First-principles data

Compound	System	Method	Remark	q_Bader(attacked Se) [e]	net atomic charge of the leaving Se from Bader analysis [e]	QTAIM charge of the molecule's O atom [e]	Bader charge q(H) of the transferred atom [e]
As₂Se₃ glass	reaction Se-Se + H2O → Se-OH + H-Se of one molecule with one Se-Se bond, at one 2.36 Å bond picked for a low product, with the attacked Se bonded to 1 Se and 1 As, and the leaving Se to 1 Se and 1 As at an angle of 108° to the bond, with the molecule beside it, before it reacts	r²SCAN+rVV10	a learned potential made the glass	-0.20	-0.16	-1.25	0.60